## Mo in Im-3m, under a constant hydrostatic pressure of 4 GPa, in tension along [111], other stresses relaxed, stress and strain counted from the hydrostatic state
r²SCAN results
spacing of the Mo-Mo neighbours stretched most by the load at 0% strain in tension: 2.716 Å
spacing of the Mo-Mo neighbours stretched most by the load at 1% strain in tension: 2.743 Å
spacing of the Mo-Mo neighbours stretched most by the load at 2.5% strain in tension: 2.784 Å
spacing of the Mo-Mo neighbours stretched most by the load at 5% strain in tension: 2.852 Å
spacing of the Mo-Mo neighbours stretched most by the load at 7.5% strain in tension: 2.920 Å
spacing of the Mo-Mo neighbours stretched most by the load at 10% strain in tension: 2.988 Å